DFT results

Formula	Space group	Method	Formation energy per atom [eV per atom]
ZnCdIn4O8	#216	BLYP	-1.53